| Compound | Symmetry | Case | Method | Formation energy [eV] | measured |
|---|---|---|---|---|---|
| AlB2P3 | #156 | neutral boron antisite on the phosphorus site (B(P)) (next to 4 B), 24-atom cell, from the pure elements | DFT (PBE) | 2.8 | - |
| diamond cubic Si | - | neutral single vacancy (Va(Si)), 54-atom cell, from the pure elements | SevenNet-l3i5 (machine-learned potential) | 2.2 | Si (Fd-3m): vacancy formation energy = 3.95 eV (single crystal, from unified metal diffusion and crystal growth defect data) |
| MgO2Zn | #156 | neutral zinc antisite on the magnesium site (Zn(Mg)), 36-atom cell, from the pure elements | DFT (PBE) | 2.4 | - |
| S2SeSn2Te | #156 | neutral selenium antisite on the sulfur site (Se(S)) (site 1 of 4), 36-atom cell, from the pure elements | PBE+D3(BJ) | 0.2 | - |